According to DFT (r2SCAN), La$_2$ScPt$_2$ [No. 127] has a mean net atomic charge of La from Bader analysis of 1.35 e, a mean net atomic charge of Sc from Bader analysis of 0.97 e and a mean net atomic charge of Pt from Bader analysis of -1.84 e.
At the DFT (r2SCAN) level, GdFe$_6$Ga$_6$ [No. 71] shows a mean net atomic charge of Gd from Bader analysis of 1.44 e, a mean net atomic charge of Fe from Bader analysis of -0.08 e and a mean net atomic charge of Ga from Bader analysis of -0.16 e.
According to DFT (r2SCAN), ScTi2AuN [P4/mmm] has a mean net atomic charge of Sc from Bader analysis of 1.63 e, a mean net atomic charge of Ti from Bader analysis of 1.44 e, a mean net atomic charge of Au from Bader analysis of -2.50 e and a mean net atomic charge of N from Bader analysis of -2.01 e.
At the DFT (r2SCAN) level, BaSrMg$_6$ [No. 38] shows a mean net atomic charge of Ba from Bader analysis of 0.95 e, a mean net atomic charge of Sr from Bader analysis of 1.23 e and a mean net atomic charge of Mg from Bader analysis of -0.36 e.